Formula & Space group & System & Theory & DOS within ~0.2 eV of E$_F$ [states/eV per atom] & Shear stress component [GPa] \\
\hline
CdPt$_5$Pd$_2$ & I4/mmm, tetragonal & strained +5.4% in shear between [001] and [100] & HSE & 0.620 & 3.974 \\